Simulation summary

compound	symmetry	case	theory	remark	calculated band gap Eg [eV]
Ca3 Mg1 Mo4 O16	C2, #5	-	DD-PBE0	-	4.6
CaPbSeO6	P312	-	PBEsol	-	1.5
O1-nickel dioxide	-	-3% [0001] uniaxial strain	LDA	-	0.8
indium bismuthide (InBi)	P-6m2, #187	uniaxial ε_[0001] = +2%, ε⊥ = 0	TM	doubtful: it relaxed to a cell whose proportions differ from the given one's by over 8%	0.0
Al1 Cu2 Ti1	P63/mmc, #194	-	r²SCAN-L	-	0.0
HfNb6P4	P-6m2	-	LDA	-	0.0
cubic KCdF3	Pm-3m	on the lattice of RbCdF3	r²SCAN+rVV10	-	3.7
Au2AlGaSSe3	P1	on the lattice of Ag2AlGaSSe3	M06-HF	-	7.2
magnesium pyrovanadate (Mg2V2O7)	P-1, #2	-0.5% [010] uniaxial strain	HISS	-	5.4
Ga1 La1 Ru2	Cmcm, #63	lattice fixed to that of LaRu2Si	r²SCAN	-	0.0
yttrium disilicate (Y2Si2O7)	C2/m, #12	lattice fixed to that of La2Si2O7	MS2	-	4.5
Bi1 Co2 Ga1 Nb2	I-42d, #122	-	HSE06	-	1.3